{"formula": "ZrSi2", "sg": "Cmcm", "case": "partner: Al(111), face: (0 0 1)", "xc": "DFT-r2SCAN", "W_adh with Al(111) (DFT, r²SCAN) [J/m2]": 1.70, "W_ad/W_coh with Al(111) (r2SCAN)": 0.90, "interfacial energy with Al(111) (r2SCAN) [J/m2]": 0.79}
{"formula": "Fm-3m NiSi2(110) on R3c LiNbO3(11-20)", "xc": "r²SCAN+rVV10 with HSE06 band edges", "remark": "this method failed a lab check: a barrier's change between two metals on one substrate", "n-type barrier height [eV]": 0.577, "p-type barrier height [eV]": 4.46}
{"formula": "Ho on AlGaSb2 (001)", "xc": "r²SCAN with HSE06 band edges", "remark": "this method failed a lab check: a barrier's change between two contacts on one III–V crystal; this method failed a lab check: a barrier's change between two nitrides or other such compounds on Si or Ge; 4f levels left out", "n-type barrier height [eV]": -0.0111, "p-type barrier height [eV]": 0.859}
{"formula": "F-43m ZnSe(110) on I-42d CuGaSe2(110)", "xc": "r²SCAN+rVV10", "ideal work of separation (W_sep) [J/m2]": 1.07, "minimum interfacial distance [angstrom]": 2.38, "dipole potential step across the interface [eV]": -0.155}
{"formula": "monoclinic NbSb2 (20-1) on rhombohedral Sb2Te3 (0001)", "xc": "r²SCAN+rVV10", "remark": "this method failed a lab check: work of separation", "ideal work of separation (W_sep) [J/m2]": 0.380}
{"formula": "zinc-blende BN (110) on orthorhombic PtO2 (010)", "xc": "r²SCAN+rVV10 with HSE06 band edges", "barrier height for holes going from BN to PtO2 [eV]": -0.443, "barrier height for electrons going from PtO2 to BN [eV]": 3.24}
{"formula": "Im-3m Ta(110) on R-3 ZnSnF6(01-12)", "xc": "r²SCAN+rVV10 with HSE06 band edges", "remark": "this method failed a lab check: a barrier's change between two metals on one substrate", "n-type barrier height [eV]": 0.157, "p-type barrier height [eV]": 6.17}
{"formula": "rhombohedral Bi4Se3 (0001) on L12 Ni3Si (111)", "xc": "r²SCAN+rVV10", "ideal work of separation (W_sep) [J/m2]": 1.35, "minimum interfacial distance [angstrom]": 2.61, "Φ(Bi4Se3) − Φ(Ni3Si) [eV]": -0.811}
{"formula": "cubic PbTe (110) on tetragonal ZnGeAs2 (110)", "xc": "r²SCAN+rVV10 with HSE06 band edges", "barrier height for holes going from PbTe to ZnGeAs2 [eV]": -0.0632, "barrier height for electrons going from ZnGeAs2 to PbTe [eV]": -0.699}
{"formula": "Pd on InAs(001)", "xc": "r²SCAN with HSE06 band edges", "remark": "this method failed a lab check: a barrier's change between two contacts on one III–V crystal; this method failed a lab check: a barrier's change between two nitrides or other such compounds on Si or Ge", "n-type barrier height [eV]": -0.324, "p-type barrier height [eV]": 0.574}
{"formula": "cubic RbI (100) on monoclinic BiVO4 (010)", "xc": "r²SCAN+rVV10", "ideal work of separation (W_sep) [J/m2]": 0.497, "minimum interfacial distance [angstrom]": 2.91, "dipole potential step across the interface [eV]": -1.11}
{"formula": "rhombohedral LaCuO2 (01-12) on cubic BaO (100)", "xc": "r²SCAN+rVV10 with HSE06 band edges", "barrier height for holes going from LaCuO2 to BaO [eV]": 0.226, "barrier height for electrons going from BaO to LaCuO2 [eV]": 0.816}
{"formula": "cubic Rb2S (111) on cubic BeS (110)", "xc": "r²SCAN+rVV10", "ideal work of separation (W_sep) [J/m2]": 0.371, "minimum interfacial distance [angstrom]": 2.00, "dipole potential step across the interface [eV]": -1.94}
{"formula": "F-43m GaSb(100) on Fdd2 Sr3As4(110)", "xc": "r²SCAN+rVV10", "ideal work of separation (W_sep) [J/m2]": 1.02, "minimum interfacial distance [angstrom]": 2.53, "dipole potential step across the interface [eV]": 0.935}
{"formula": "PtSe2 on ZrSe2", "xc": "r²SCAN+rVV10 with HSE06 band edges", "barrier height for electrons going from ZrSe2 to PtSe2 [eV]": 0.755}
{"formula": "TaN (10-11) [P-6m2] on tetragonal ZnSiAs2 (110), fit 2", "xc": "r²SCAN+rVV10", "remark": "this method failed a lab check: work of separation", "ideal work of separation (W_sep) [J/m2]": 2.97}
{"formula": "Mo on GaAs (110)", "xc": "r²SCAN with HSE06 band edges", "remark": "this method failed a lab check: a barrier's change between two contacts on one III–V crystal; this method failed a lab check: a barrier's change between two nitrides or other such compounds on Si or Ge", "n-type barrier height [eV]": 0.431, "p-type barrier height [eV]": 0.794, "measured": "Mo on GaAs: Schottky barrier for electrons = 1.04 eV (300 K, n-type; average where reported values spread), Schottky barrier for holes = 0.575 eV (p++ heavily doped)"}
{"formula": "W(110) on PbWO4(101) (scheelite structure)", "xc": "r²SCAN+rVV10 with HSE06 band edges", "n-type barrier height [eV]": 1.73}
{"formula": "interface of Zn0.375Cd0.625Se with Zn0.25Cd0.625Mg0.125S, pseudomorphic on Zn0.625Cd0.375Se(001)", "xc": "HSE06 with spin–orbit coupling", "barrier height for electrons going from Zn0.375Cd0.625Se to Zn0.25Cd0.625Mg0.125S [eV]": 0.169, "barrier height for holes going from Zn0.375Cd0.625Se to Zn0.25Cd0.625Mg0.125S [eV]": 0.680, "computed band gap of Zn0.375Cd0.625Se [eV]": 1.60, "computed band gap of Zn0.25Cd0.625Mg0.125S [eV]": 2.45}
{"formula": "cubic InSb (110) on cubic ZnSe (110)", "xc": "r²SCAN+rVV10", "ideal work of separation (W_sep) [J/m2]": 0.317, "minimum interfacial distance [angstrom]": 2.59, "dipole potential step across the interface [eV]": -0.349}
{"formula": "1L WSSe (S side down)/Ir (100)", "xc": "r²SCAN+rVV10", "unrelaxed work of separation W_sep [J/m2]": 1.70, "interfacial spacing [angstrom]": 2.24, "work function Φ of the contact [eV]": 5.75, "E_vac(with sheet) − E_vac(without sheet) [eV]": -1.66}
{"formula": "trigonal CaMg2Bi2 (0001) on tetragonal BaTiO3 (100)", "xc": "r²SCAN+rVV10", "ideal work of separation (W_sep) [J/m2]": 1.39, "minimum interfacial distance [angstrom]": 2.04, "dipole potential step across the interface [eV]": -0.332}
{"formula": "R-3m RbLuO2(10-14) on P63mc ZnO(10-10), fit 4", "xc": "r²SCAN+rVV10 with HSE06 band edges", "barrier height for holes going from RbLuO2 to ZnO [eV]": -0.0409, "barrier height for electrons going from ZnO to RbLuO2 [eV]": 2.61}
{"formula": "SrAl4O7", "sg": "C2/c", "xc": "an optimally tuned hybrid (PBE-based)", "tuned short-range Hartree–Fock exchange fraction [%]": 37.2, "spread of the Wannier function used for tuning [Å²]": 0.90}
{"formula": "tetragonal NbRu (101) on hexagonal Mg (10-11)", "xc": "r²SCAN+rVV10", "ideal work of separation (W_sep) [J/m2]": 2.65, "minimum interfacial distance [angstrom]": 2.59, "Φ(NbRu) − Φ(Mg) [eV]": 0.668}
{"formula": "P2/c MgWO4(010) on P3221 SiO2(10-11), fit 2", "xc": "r²SCAN+rVV10", "minimum interfacial distance [angstrom]": 1.68}
{"formula": "tetragonal ZrH2 (101) on cubic TaN (100)", "xc": "r²SCAN+rVV10", "ideal work of separation (W_sep) [J/m2]": 2.58, "minimum interfacial distance [angstrom]": 1.98, "Φ(ZrH2) − Φ(TaN) [eV]": 0.494}
{"formula": "tetragonal MgF2 (101) on monoclinic ZnSiO3 (100)", "xc": "r²SCAN+rVV10", "minimum interfacial distance [angstrom]": 1.95}
{"formula": "interface of In0.3125Ga0.6875As0.3125Sb0.6875 with Al0.0625Ga0.9375As0.125Sb0.875, pseudomorphic on InAs(001)", "xc": "HSE06 with spin–orbit coupling", "barrier height for holes going from In0.3125Ga0.6875As0.3125Sb0.6875 to Al0.0625Ga0.9375As0.125Sb0.875 [eV]": -0.0394, "computed band gap of Al0.0625Ga0.9375As0.125Sb0.875 [eV]": 0.565}
{"formula": "tetragonal TiAl3 (112) on cubic La (100)", "xc": "r²SCAN+rVV10", "ideal work of separation (W_sep) [J/m2]": 2.17, "minimum interfacial distance [angstrom]": 2.83, "Φ(TiAl3) − Φ(La) [eV]": 1.37}
{"formula": "Pm-3m RuAl(111) on P42/mnm MoO2(101)", "xc": "r²SCAN+rVV10", "ideal work of separation (W_sep) [J/m2]": 3.28, "minimum interfacial distance [angstrom]": 1.89}
{"formula": "D019 Ti3Al (0001) on TiSi2 (010) [Fddd]", "xc": "r²SCAN+rVV10", "ideal work of separation (W_sep) [J/m2]": 4.07, "minimum interfacial distance [angstrom]": 2.49, "Φ(Ti3Al) − Φ(TiSi2) [eV]": 0.0442}